Simulation summary

DFT (r2SCAN) gives cubic LiPdGa$_{2}$ (Fm$\bar{3}$m) a G-modulus of 33 GPa and an E of 90 GPa.
DFT (r2SCAN) gives cubic TiMnFe$_{4}$ (F$\bar{4}$3m) a G-modulus of 86 GPa and an E of 218 GPa.
r²SCAN+rVV10 predicts that tetragonal Y$_{5}$Al$_{3}$C$_{4}$ (P4/mbm) has a G-modulus of 79 GPa and an E of 191 GPa.
DFT (r2SCAN) gives tetragonal CaAg$_{4}$Al$_{2}$ (I4/mmm) a G-modulus of 30 GPa and an E of 81 GPa.
DFT (r2SCAN) gives trigonal SrZn$_{2}$Sb$_{2}$ (P$\bar{3}$m1) a G-modulus of 19 GPa and an E of 51 GPa.
r²SCAN+rVV10 predicts that Y2TlTe (Cmcm) has a G-modulus of 36 GPa and an E of 91 GPa.
DFT (r2SCAN) gives orthorhombic Pt$_{15}$MoSe$_{16}$ (Fmm2) a G-modulus of 23 GPa and an E of 65 GPa.
DFT (r2SCAN) gives Ba7Zn8W(CO3)8F16 (P1) a G-modulus of 31 GPa and an E of 80 GPa.